rev-vdW-DF2 predicts that CH3 on Me-amd-precovered Al/Ni-terminated NiAl(110) (3.0 Me-amd/nm²) (1.64 nm² cell, Me-amd: N,N'-dimethylacetamidinate) has a shortest C–Al bond length between adsorbate and surface of 2.15 Å, a shortest C–Ni bond length between adsorbate and surface of 2.24 Å and a largest C-H bond length inside the adsorbate of 1.11 Å.